Computed values

- LiScPb (F-43m): r²SCAN bulk modulus 43 GPa
- MgMo2N3 (P63/mmc): r²SCAN bulk modulus 291 GPa
- AgScS2 (R3m): r2SCAN+rVV10 bulk modulus 76 GPa
- Zr2Al5Si (C2/m): r²SCAN bulk modulus 114 GPa
- MoTeSe (P-3m1): r2SCAN+rVV10 bulk modulus 44 GPa
- Ti3Ca2O8 (R-3m): r2SCAN+rVV10 bulk modulus 144 GPa
- FeZnCu4Ge2S8 (Amm2): r²SCAN bulk modulus 83 GPa
- K3V5O14 (potassium pentavanadate) (P-1): r2SCAN+rVV10 bulk modulus 24 GPa
- FeMn2H5 (P4/nmm): r²SCAN bulk modulus 89 GPa
- Na3AsTe3 (P2_13): r2SCAN+rVV10 bulk modulus 18 GPa
- PtZnO3 (R-3): r²SCAN bulk modulus 182 GPa
- Sc3Sb2Te (Cmcm): r²SCAN bulk modulus 69 GPa